{"formula": "IrO(CH2CHCH2)/Ir(100) adsorption system", "xc": "RPBE//rev-vdW-DF2", "remark": "the same calculation in rev-vdW-DF2 missed its lab check", "E_form using solid Ir and CH4, H2O and H2 gases as references [eV]": 3.89}
{"formula": "tetragonal ordered Mg0.5Zn0.5Se", "sg": "P-4m2, No. 115", "case": "carbon dopant on a magnesium site, atomically ordered alloy", "xc": "r2SCAN+rVV10 with HSE06 band edges", "remark": "the host's gap may be too narrow", "double acceptor level (-/2-) above E_v [eV]": 2.54, "double acceptor level (-/2-) below E_c [eV]": 0.41}
{"formula": "c-boron arsenide", "case": "silicon–vacancy complex (Si_As–V_B), defect charge of -2", "xc": "r2SCAN meta-GGA", "remark": "such values missed their lab check; one k-point can split like atoms by about 0.3 eV", "arsenic 3d initial-state core-level shift (CLS) in binding energy with respect to the pristine crystal, for the one atom with the lower value among 2 inequivalent types 2.5 Å from the center of the defect [eV]": -1.93, "As 3d BE(defective) − BE(pristine), initial state only, 2-atom mean for the higher-valued of 2 kinds of site at 2.5 Å from the defect centre [eV]": -1.83, "initial-state As 3d BE shift vs. the perfect crystal (avg. of 2 atoms, 3.5 Å from defect center) [eV]": -0.75, "initial-state shift in As 3d core-electron binding energy (ΔCEBE) from its perfect-crystal value, for a single atom 3.6 Å from the defect center [eV]": -0.75, "initial-state As 3d BE shift vs. the perfect crystal (avg. of 3 atoms, 4.2 Å from defect center) [eV]": -0.48}
{"formula": "clean Cu(111)", "case": "C atom (in C2H5; bonded to 3 H and C; one of 2 alike) of the adsorbed product of the step ZnEt* → Zn* + Et* (earlier: ZnEt2 dissociates at its bond to Et), adsorbed at a surface density of 1.14 × 10¹⁴ per cm²", "xc": "RPBE ΔSCF on r2SCAN+rVV10 geometries", "remark": "not checked against measurements; the product may have lower forms", "C 1s core-level shift vs. C bonded to 3 H and C in gaseous DEZ (adsorbate-free surface work function added) [eV]": -1.28}
{"formula": "bare rutile SnO2(110)", "case": "ordered monolayer of the phosphonic acid C6H7O3P (R-PO(OH)2 → RPO3H* + H*, R = phenyl, H* on a surface anion), 2.33 molecules per nm², 1 per cell", "xc": "rev-vdW-DF2", "remark": "not checked against measurements; sensitive to the slab's thickness; protons moved, so the layer isn't quite the equation's product", "energy of reaction per attached molecule starting from the unfunctionalised substrate and the gas (negative if downhill) [eV]": -3.90, "ΔE_rxn per unit area (vs uncoated surface + gas, negative if exothermic) [eV/nm²]": -9.1}
{"formula": "hexagonal wurtzite Al0.67Sc0.33N with a cation-site Si fraction of 2.08% and an anion-site C fraction of 2.08%", "case": "no applied stress, one quasirandom Al31Sc16SiCN47 supercell, lowest-energy route found for polarity inversion of 48 f.u., path unconstrained", "xc": "r2SCAN meta-GGA", "remark": "not checked against measurements", "polarization switching barrier [meV per formula unit]": 56.1}
{"formula": "elementary step Al(CH3)3(ads) + ZrBr4(ads) → Al(CH3)3Br(ads) + ZrBr3(ads) on Al-terminated D0_23 ZrAl3(110)", "xc": "r2SCAN+rVV10//rev-vdW-DF2", "remark": "the same calculation in rev-vdW-DF2 missed its lab check; close to its periodic image, so may depend on the cell's size", "E_a relative to separately adsorbed reactants [eV]": 1.81}
{"formula": "the gas-phase ligand exchange PtF6 + GeH4 → PtHF5 + GeH3F", "xc": "ωB97X-D3(BJ)", "r(Ge–F) for the bond formed in the second product [Å]": 1.75, "Mayer bond order of the new Ge-F bond in the second product": 0.92, "Ge Hirshfeld charge (product 2) [e]": 0.41}
{"formula": "sphalerite-type ZnO with Na and B occupying 4.17% and 4.17% of the cation sublattice, respectively", "case": "σ = 0, single SQS configuration, Zn44Na2B2O48", "xc": "HSE06 on r2SCAN+rVV10 geometries", "remark": "not checked against measurements", "ΔE relative to wurtzite [meV per formula unit]": 29.3}
{"formula": "otherwise hydrogen-terminated Si(111) surface", "case": "band of the umbrella of SiH3 bonded to Si (one mode per cell) at the reacting site after the step Si2H6(g) → Si2H5* + H* (at two neighbouring top atoms (bare Si and bare Si)), simulation cell of 1.2 nm²", "xc": "GGA-PBEsol", "remark": "not checked against measurements; the product may have lower forms", "infrared intensity I_⊥ (per cell, field perpendicular to the surface plane) [km/mol]": 35}
{"formula": "Al0.67Sc0.33N:Ca,Si (2.08 and 2.08 cat%, respectively), layered hexagonal structure with the layers fixed flat", "case": "σ = 0, single SQS configuration, Al30Sc16SiCaN48", "xc": "r2SCAN+rVV10", "remark": "not checked against measurements", "cell parameter a [Å]": 3.444, "c-axis lattice constant [Å]": 4.281}
{"formula": "amorphous 1:3:6 indium-gallium-zinc oxide", "case": "Ga atom (bonded to 4 O; 3.60 Å from the defect) at an O vacancy (charge 0; the missing O was bonded to 1 Ga and 3 Zn; nearest metals Zn at 1.7 Å, Zn at 1.7 Å, Zn at 1.9 Å, Ga at 2.1 Å and Ga at 3.3 Å)", "xc": "r2SCAN meta-GGA", "remark": "such values missed their lab check; a learned potential made the glass", "⁷¹Ga quadrupolar coupling constant C_Q [MHz]": 9.3, "asymmetry parameter η of the electric field gradient tensor": 0.41}